First-principles data

[HSE06] CdAu4Ge2S7 (Cc): computed least direct gap = 2.23 eV, computed band gap with spin-orbit coupling = 2.15 eV, density = 6.28 g/cm³, energy above competing phases = 115 meV/atom